Task: estimate the r2SCAN result for Li2CaHfF8 (I-4).
Answer: ε∞ 2.24, minimum optical vibrational frequency 120 cm-1, highest zone-centre vibrational frequency including the LO shift 602 cm-1 and Li vibrational wavenumber (in phase with its own images) 415 cm-1

Task: estimate the DD-r2SCANH with spin-orbit coupling result for rubidium hydroselenide (R3m).
Answer: calculated Eg 5.04 eV

Task: estimate the HSE06 result for KGe2H (P3m1).
Answer: calculated direct band gap 1.25 eV

Q: What does r2SCAN give for zinc-blende gallium(III) nitride (F-43m)?
A: The mass density is 6.10 g cm⁻³ and the E_compound − E_competing phases is 7 meV per atom.
As measured, GaN (F-43m) has a density of 6.095 g/cm³ (zincblende).

Task: estimate the r2SCAN result for Y2Pb5Sn (P4/mmm).
Answer: mass density 9.74 g cm⁻³, E_compound − E_competing phases 39 meV per atom, cohesive energy (E_coh) 3.57 eV atom⁻¹ and DOS at EF 0.55 per eV per atom

Q: What does r2SCAN give for HfSiO4 (I41/amd)?
A: The ΔEf is -3.45 eV atom⁻¹.
In the lab, HfSiO4 (I41/amd) shows a formation enthalpy of -2050.6 kJ/mol (hafnon (zircon structure), 298 K, drop solution calorimetry).

Q: What does r2SCAN give for ScP3O8F2 (P1)?
A: The low-frequency dielectric constant is 5.1.

Task: estimate the HSE06 result for PbGeO3 (Pm-3m).
Answer: ΔEf -1.29 eV atom⁻¹